The band of the symmetric C-H stretch of CH3 bonded to N (the higher in wavenumber of 2 such; one mode per cell) at the reacting site after the step N-H* + Hf(NMe2)4 → N-Hf(NMe2)3* + HNMe2 on a-Si₃N₄ with 4.3 NH₂ sites/nm² and 4.3 NH sites/nm² (simulation cell of 1.2 nm²) was studied in r2SCAN+rVV10 (remark: one small patch, and a learned potential made the glass; the product may have lower forms), where its mean length of the stretching bonds equals 1.099 Å and its Cartesian force constant between the bond's two atoms (along the bond) equals 28.1 eV/Å². Within r2SCAN+rVV10, (Be, Zr) co-doped layered hexagonal GaN with 16.7% Be and 16.7% Zr on the cation sites, layers held flat (stress-free, Ga₃₂Be₈Zr₈N₄₈ SQS supercell, one configuration) is found to have an effective coordination number of Ga of 3.5, a mean bond length of Ga of 1.940 Å, an effective coordination number of Be of 3.0, a mean bond length of Be of 1.757 Å, an effective coordination number of Zr of 4.2 and a mean bond length of Zr of 2.084 Å. H at an interstitial site in amorphous In-Al-Zn oxide (In:Al:Zn = 3:1:2 at. ratio) (number of atoms: 154, sample index: 3, Fermi level: CBM, reference: ½H₂) was studied in HSE06 (remark: a learned potential made the glass; the activation energy is too high, to judge by measurements on In-Ga-Zn oxides), where its lowest formation energy plus long-range migration barrier (charge +1) equals 0.28 eV. Nb_3 supported on the 0.25 ML (2×2) phase of hcp-bound O on Ru(0001) (putative ground state, reactive adsorption included) was studied in r2SCAN+rVV10 (remark: it reacts with the surface, and a lower structure may well be missing; the slab's magnetism may be an artefact), where its shortest Nb-Nb distance within the cluster equals 3.01 Å, its shortest distance to a surface O atom equals 1.80 Å, its net Bader charge on the cluster equals 5.48 e, its net Hirshfeld spin moment on the cluster equals 0.0 μB and its adhesion energy against the free cluster frozen in this shape (positive if bound) equals 22.34 eV. The strontium-carbon pair (SrZr–CO) in monoclinic ZrO₂ (charge +1, spin 1/2, on the O site with 3 Zr at a mean 2.09 Å, about C1 symmetry, nucleus: C with 2 O at 1.35 to 1.44 Å, 3 Zr at 2.43 to 2.77 Å and 1 Sr at 2.54 Å, part of the defect and with the most spin) was studied in r2SCAN on HSE06 geometries (remark: this charge is never the stable one), where its net spin on the atom (in its Voronoi cell) equals 0.555 electrons. Si-terminated hexagonal MoSi₂(101̄1) with one Mo atom 1.7 Å below the surface replaced by In (In displaced from the lattice site after relaxation) was studied in RPBE on rescaled rev-vdW-DF2 geometries (remark: the same calculation in rev-vdW-DF2 missed its lab check on pure metals), where its substitution energy (In taken from gaseous InH3 minus 3/2 H2, Mo returned to solid Mo) equals 0.10 eV and its segregation energy (from the like site 4.6 Å deep, negative if this site is favored) equals -2.86 eV. the homogeneous gas reaction in which ReCl₅ and Zn(C₂H₅)₂ swap ligands to yield Re(C₂H₅)Cl₄ and Zn(C₂H₅)Cl was studied in ωB97M-V//ωB97X-D3(BJ) (ωB97X-V for some structures) (remark: not checked against measurements; strong spin-orbit coupling is left out), where its reaction enthalpy at 298 K equals -124.3 kJ/mol, its Gibbs energy of reaction at 100 °C and 1 bar equals -124.3 kJ/mol, its Gibbs energy of reaction at 200 °C and 1 bar equals -124.8 kJ/mol, its Gibbs energy of reaction at 300 °C and 1 bar equals -125.4 kJ/mol and its Gibbs energy of reaction at 400 °C and 1 bar equals -126.0 kJ/mol. Ni(CH2CHCH2)2 adsorbed on Ni-terminated δ-Ni2Si(100) (axes b < a < c) precovered with 22.9 Ni per nm² (A = 1.05 nm²) was studied in rev-vdW-DF2 (remark: close to its periodic image, so may depend on the cell's size; an adsorbed state may be short-lived), where its shortest bond from adsorbate Ni to surface Ni equals 2.37 Å, its shortest bond from adsorbate C to surface Ni equals 1.95 Å, its longest C-C bond length within the adsorbate equals 1.47 Å and its longest Ni-C bond length within the adsorbate equals 2.28 Å. a shorted thin-film capacitor of wurtzite-structured ZnO(0001) with V-terminated VN(111) as top and bottom electrodes (8 cation planes thick, rock-salt VN strained to fit the film, single domain, at the interface that the polarization points away from) was studied in r2SCAN+rVV10 (remark: not checked against measurements; an electrode reconstructed; an interface reacted), where its areal density of contacts from the film's O to the electrode's V equals 33.3 per nm², its shortest length of contacts from the film's O to the electrode's V equals 1.99 Å, its mean length of contacts from the film's O to the electrode's V equals 2.03 Å, its areal density of contacts from the film's Zn to the electrode's V equals 22.2 per nm², its shortest length of contacts from the film's Zn to the electrode's V equals 2.62 Å and its mean length of contacts from the film's Zn to the electrode's V equals 2.94 Å. Within RPBE on PBEsol geometries, Co substituting for W at a ⟨100⟩ edge dislocation in W (space group Im3̄m, cubic) (b = ⟨100⟩, line direction ⟨011⟩, slip plane (011), defect spacing of 8.9 Å along the line) (remark: the same calculation in r2SCAN missed its lab check) is found to have a binding energy to the dislocation (positive if they attract) of 2.20 eV. Within PBE0-D3(BJ) on r2SCAN+rVV10 geometries, the reaction Si-N + H2 → Si-H + H-N of one molecule with one Si-N bond in Si₄O₅N₂ with an amorphous structure (site picked for a low transition state and a low product: 1.84 Å bond, attacked Si coordinated by 3 O and 1 N, leaving N coordinated by 3 Si at 110°, 142° to the bond) (remark: the same calculation in r2SCAN+rVV10 missed its lab check on reaction energies; a learned potential made the glass) is found to have a reaction energy (from the free gas and the empty glass, negative if favourable) of -1.71 eV. Ni on an Al site at the Σ5 (310)[001] symmetric tilt grain boundary of θ-phase CuAl₂ (one solute per 0.91 nm² of GB, occupying the Al site that is most compressed) was studied in r²SCAN (remark: not checked against measurements), where its segregation energy from a substitutional site in bulk CuAl2 (negative if bound) equals -0.95 eV.